First-principles data

## CuNV2Zr (space group P4/mmm, #123)
r²SCAN results
crystallographic density Dx: 6.698 g cm⁻³
average distance from each atom to its closest neighbor: 2.160 Å
cell parameter a: 3.886 Å
unit cell dimension c: 4.443 Å
mean distance d_avg of the 2 nearest atoms from the V site: 1.943 Å

## Li3Ga (space group Fm-3m), at 3 GPa
PBEsol results
remark: without LO-TO splitting
highest optical phonon frequency at Γ: 424 cm-1

## HgMg2S5Zn2 (space group R3m, #160)
PET-OMat-S (machine-learned potential) results
elastic constant C44: 18.61 GPa
Poisson's ratio (Voigt–Reuss–Hill average): 0.333
polycrystalline longitudinal sound velocity: 4.685 km s⁻¹
S-wave velocity of the polycrystalline material: 2.344 km s⁻¹
θD from the mean sound velocity: 276.8 K

## Cr2AlC (space group C2/m)
PBEsol results
magnetization M: 0.33 μB/atom

## Ti5W (space group R32, #155), on the lattice of WAl5
LDA results
density of states within about 0.2 eV of the Fermi energy: 1.239 states/eV per atom

## AuC2K (space group P42/mmc, #131), +2.4% biaxial strain in the (001) plane
r2SCAN+rVV10 results
cell volume per atom: 24.3 Å^3/atom

## AgS2Sc (space group P-4m2, #115)
r²SCAN results
mh* (harmonic average over directions): 1.069 m_0

## AgCu2Mg (space group I-4m2, #119)
rSCAN results
ΔHf: -0.03 eV per atom

## Ca4Ru (space group Pm-3m, #221)
PET-OMat-S (machine-learned potential) results
remark: without LO-TO splitting
highest optical phonon frequency at Γ: 200 cm-1

## CdMgSSe (space group Pmm2, #25), at 1 GPa
r²SCAN results
remark: without LO-TO splitting
highest optical phonon frequency at Γ: 346 cm-1

## Ba2Ge3Rh2Si3 (space group C2, #5), -0.75% uniaxial strain along [001]
r²SCAN results
remark: without LO-TO splitting
highest optical phonon frequency at Γ: 333 cm-1

## wolframite-type MgWO4 (space group P2/c), +1.12% shear strain between [100] and [010]
r²SCAN results
ε(0): 13.3
experiment: unstrained MgWO4 (P2/c): static permittivity = 18 (298 K, eps11 component, 5-500 kHz)

## Cd2O4Zr (space group Pbam, #55), on the lattice of Ca2ZrO4
M06 results
computed direct band gap: 3.479 eV

## AsBeK2PRb2 (space group R3m, #160), -1% uniaxial strain along [11-20]
PET-OMat-S (machine-learned potential) results
strain energy Es: 0.272 meV/atom
longitudinal stress in uniaxial tension (+) or compression (−): -0.235 GPa

## WSi (space group P213)
PBEsol results
frequency of the lowest Γ-point optical mode (negative values denote imaginary frequencies): 103.1 cm-1

## Al4InN4Sb (space group R3m, #160)
rev-vdW-DF2 results
computed band gap: 0.00 eV